Calculated properties

Compound  Space group  System  Method  Result
NaLa(SO4)2·H2O  #152  -  r2SCAN  average atomic basin volume of sodium from Bader analysis 9.0 Å^3; average atomic basin volume of lanthanum from Bader analysis 17.5 Å^3; average atomic basin volume of hydrogen from Bader analysis 2.1 Å^3; average atomic basin volume of sulfur from Bader analysis 3.5 Å^3; average atomic basin volume of oxygen from Bader analysis 16.1 Å^3
ScNpCl6  #12  -  r²SCAN+rVV10  energy above the convex hull 87 meV per atom; cohesive energy E_c 4.56 eV per atom; theoretical density 3.74 g cm⁻³; energy of formation including the spin-orbit interaction -2.404 eV per atom
DySnGe  Cmcm  119Sn Mössbauer spectrum  r2SCAN  chemical isomer shift of tin relative to SnO2 or CaSnO3 2.08 mm/s; Sn quadrupole splitting 1.47 mm/s; tin electric field gradient (V_zz) -17.7 ×10²¹ V/m²; asymmetry parameter η of the Sn EFG tensor 0.14
Al(SH)Se  Cm  -  r²SCAN+rVV10 shifted to the HSE06 gap  refractive index n for 589 nm light polarised at 14° to the c axis 2.15; refractive index n_b at 589 nm 2.23; index of refraction at 589 nm along a principal axis tilted 11° from a 2.25
Ca3AgO4  #65  -  r2SCAN  theoretical density 4.48 g cm⁻³
Sr(O2)Br2  #12  -  r²SCAN+rVV10  formation energy per atom -1.43 eV per atom
CsAs3O8  C2/c  -  HSE06  theoretical band gap 4.60 eV
CaCrGe3  #194  -  r2SCAN  avg. Bader charge (Ca) 1.39 e; avg. Bader charge (Cr) 0.68 e; avg. Bader charge (Ge) -0.69 e